First-principles data

At the RPBE//r2SCAN+rVV10 level, the reaction H2O(g) → O(surface) + H2(g) on diamond(111), with one H on each top C atom, after adsorbing 18.3 O per nm² (0.88 nm² cell) (remark: r2SCAN+rVV10 missed its lab check on metals) shows an avg. reaction energy, zero to current coverage of 1.44 eV.